First-principles data

Formula	Case	Theory	Shortest Ta-Si distance (adsorbate Ta, surface Si) [Å]	Shortest Ta-Ta bond length at the adsorbate/surface interface [Å]	Shortest C-Si distance (adsorbate C, surface Si) [Å]	Maximum Ta-C bond length within the adsorbate [Å]	Maximum C–C bond distance in the adsorbate [Å]
Ta(cyclo[CCHCHCHCH]) adsorbed on Si-terminated TaSi2(10-12) precovered with 11.8 Si per nm²	1.53 nm² cell	rev-vdW-DF2	2.46	3.46	1.90	2.42	1.44